Computed values

crystal, symmetry, theory, result, observed
NaLi₅(CO₃)₃, P1, HSE06, volume 9.8 Å³/atom, -
La₃SbSe₃, P4/nmm, r²SCAN+rVV10, net magnetic moment 0.00 μB/atom, -
C₃NCl, P2₁/m, HSE06, calculated band gap 4.88 eV, -
manganese monoxide (MnO), I-4m2, r²SCAN+U, density 4.46 g/cm³; energy above competing phases -100 meV/atom, MnO (Fm-3m): density = 5.4 g/cm³ (298 K)
intermetallic Mn₂BeAl, Fm-3m, r2SCAN, largest atomic moment 3.22 μB; magnetisation 1.49 T; size of the spin polarisation at Fermi level 10 %; lead of parallel spins over the best other order 26 meV per magnetic atom, -
cesium gadolinium chloride Cs₃GdCl₆, P-31c, PBE, net magnetic moment 0.70 μB/atom, -
intermetallic Hf₂Pd₂In, P4/mbm, PBE, calculated band gap 0.00 eV, -
Ca3S2Br2, R-3m, r²SCAN+rVV10, density 3.08 g/cm³; energy above competing phases 8 meV/atom; cohesive energy 4.65 eV/atom, -
rubidium hafnium oxide Rb₂Hf₂O₅, C2/m, HSE06, net magnetic moment 0.00 μB/atom, -
sodium bismuth manganese oxide Na₃BiMn₂O₆, P-1, r²SCAN+U+rVV10, density 5.51 g/cm³; energy above competing phases 87 meV/atom, -
Cr₂NH, P6₃/mmc, r2SCAN, largest atomic moment 0.95 μB; magnetisation 0.00 T; size of the spin polarisation at Fermi level 0.0 %; lead of parallel spins over the best other order -23 meV per magnetic atom, -
potassium sodium copper arsenide KNaCuAs, Amm2, r2SCAN, volume 24.9 Å³/atom, -
Li2HfV2O5, C2/m, r2SCAN, density 6.50 g/cm³; energy above competing phases 32 meV/atom; cohesive energy 6.02 eV/atom, -
lithium vanadium fluoride LiV₂F₆, P-31c, r2SCAN, largest atomic moment 2.01 μB; magnetisation 0.60 T; size of the spin polarisation at Fermi level 100 %; lead of parallel spins over the best other order 7 meV per magnetic atom, -
Ca3Pu2As3, P63/mcm, PBE, largest atomic moment 5.39 μB; magnetisation 0.73 T; size of the spin polarisation at Fermi level 90 %; lead of parallel spins over the best other order 12 meV per magnetic atom, -
MgCrN2, Pna21, r²SCAN+rVV10, largest atomic moment 1.68 μB; magnetisation 0.50 T; size of the spin polarisation at Fermi level 100 %; lead of parallel spins over the best other order 46 meV per magnetic atom, -